Zn4NaSb3 in P63/mmc, hexagonal
functional: r²SCAN
formation energy: -0.16 eV per atom